Within HSE06 ΔSCF on r²SCAN+rVV10 geometries, an F atom (bonded to Si of the surface) of reacted PF5 (split into F4HOP (with OH from the slab, with no bond to the surface) and F (on Si)) on α-cristobalite SiO$_2$(101) surface with 4.9 single silanol groups per nm² (adsorbed at an areal density of 0.61/nm²) (remark: its lab check passed, but had no case like this; other products may be lower) is found to have a F 1s core-level binding energy (CLBE, from the surface's pre-adsorption vacuum level, aligned to one measured peak) of 692.41 eV.